Calculated properties

| Crystal | Symmetry | Method | Volume [Å³ per atom] |
|---|---|---|---|
| cubic Cu4Mn3ThO12 | Im-3 | r2SCAN | 10.0 |